r2SCAN+rVV10 predicts that AuSbTe (space group P63mc) (no spin) has an enthalpy of formation of -0.03 eV/atom.